Calculated properties

[r2SCAN+rVV10] Li2Mg22N7F25 [Amm2]: V/N = 10.5 Å³/atom
[r2SCAN] trigonal Ti₇V₂PbSnC₈ [P3m1]: formation energy per atom = -0.75 eV atom⁻¹
[r2SCAN] orthorhombic WNi₆Sn(0 0 1) surface [Pmmn]: r2SCAN-calculated hydrogen adsorption energy ΔE_H = -0.64 eV, r2SCAN-calculated chlorine adsorption energy ΔE_Cl = -0.87 eV, E_ads(H) − E_ads(Cl) (r2SCAN) = 0.23 eV
[r2SCAN] Cs2SrCaBr6 [P21/c]: calculated VBM–CBM gap = 5.27 eV
[r2SCAN+rVV10] triclinic Sr₈Bi₃SbTe₂ [P1], neutral Te vacancy defect (Vac_Te): ΔM_tot per vacancy = 0.00 μ_B
[r2SCAN] AgMg15O16 [I4/mmm]: G = 105 GPa, Young's modulus = 260 GPa
[r2SCAN] tetragonal TlAgMgHgS₄ [I4̄]: G = 15 GPa, Young's modulus = 41 GPa
[PBEsol] hexagonal AlTi₂TaN₄ [P6₃/mmc]: G = 170 GPa, Young's modulus = 430 GPa
[the study of adsorption in HSE06 (starting from r2SCAN+rVV10's structures)] monoclinic Cd₂Ga₂Te₅(0 0 1) surface [C2]: HSE06 ΔE_ads(O) = 1.83 eV, HSE06 ΔE_ads(S) = 0.53 eV, HSE06 adsorption energy of O relative to that of S = 1.30 eV
[r2SCAN] orthorhombic Cr₄GaB₄ [Immm]: V/N = 9.3 Å³/atom
[r2SCAN+U, scaled to measurement] trigonal NaCa₄AlSn₃Te₄O₂₄ [P312]: Mn²⁺ emission energy (r2SCAN+U) = 2.44 eV
[HSE06] layered monoclinic germanium disulphide: calculated direct band gap = 3.47 eV
[derived from HSE06, and from the study of doping limits (r2SCAN, against HSE06's band edges)] orthorhombic AgMg₂GaSe₄ [Pmn2₁]: width of the Fermi-level window between the doping limits = 1.28 eV
[r2SCAN+rVV10] triclinic Tl(IO₃)(SeO₄) [P1]: ρ = 6.10 g/cm³, E_compound − E_competing phases = -3 meV per atom, E_coh = 3.25 eV atom⁻¹
[r2SCAN] Ba2La7As3Se6 [I4/mmm]: formation energy per atom = -2.15 eV atom⁻¹
[HSE06] triclinic Li₂GdScNb₂₀O₃₂ [P1]: calculated VBM–CBM gap = 1.08 eV